Mn2NiO8 [P-3], sheet, 1 layer by HSE06 hybrid DFT -> ionization energy 8.89 eV